r²SCAN+D3(BJ) gives C₅H₁₀N₂Se₂ (C2/c) a heat of formation of -0.04 eV/atom.

DFT (PBEsol) predicts that La₃Ru₂Pb₃ (C2/m) has a heat of formation of -0.43 eV/atom.

DFT-LDA gives Rb2ScAlF4Cl4 (I4/mmm) (remark: doubtful: it includes the strain energy of another functional's geometry) a heat of formation of -3.08 eV/atom.

WC predicts that Pb₃MgS₄ (Pmm2) (remark: doubtful: it includes the strain energy of another functional's geometry) has a heat of formation of -0.72 eV/atom.

HSE06 hybrid DFT gives SrHfS₃ (strontium hafnium sulfide) (R-3) a heat of formation of -1.95 eV/atom.

HSE06 hybrid DFT predicts that Ga₄B₃Sb₇ (R3) has a heat of formation of 0.09 eV/atom.

r²SCAN+D3(BJ) predicts that AgSb₂F₁₂ (silver(II) hexafluoroantimonate) (P-1) has a heat of formation of -2.21 eV/atom.

HSE06 hybrid DFT gives V₂WCr₂ (R-3m) a heat of formation of 0.38 eV/atom.